Computed values

According to r²SCAN+rVV10, a single H₂ molecule on a suspended graphene membrane with a nanopore left by one missing six-membered ring and 6 oxygen atoms replacing the rim carbons (permeation TS) has a widening of the opening (mean in-plane move of the nearest atoms away from the guest) of 0.00 Å, a largest displacement of an atom of the sheet of 0.00 Å, a deformation energy of the sheet of 0.00 eV and a net spin moment of 0.00 μB.
According to r²SCAN+rVV10, one CO2 molecule on free-standing monolayer h-BN with a four-atom hole (one N and its three neighbours) whose 6 rim atoms are replaced by O (at the transition state for passing through) has a widening of the opening (mean in-plane move of the nearest atoms away from the guest) of 0.03 Å, a largest displacement of an atom of the sheet of 0.18 Å, a deformation energy of the sheet of 0.05 eV and a net spin moment of 0.00 μB.
According to r²SCAN+rVV10, a single CO molecule interacting with a perfect freestanding hexagonal SiO₂ bilayer (permeation TS) has a widening of the opening (mean in-plane move of the nearest atoms away from the guest) of 0.04 Å, a largest displacement of an atom of the sheet of 0.08 Å, a deformation energy of the sheet of 0.08 eV and a net spin moment of 0.00 μB.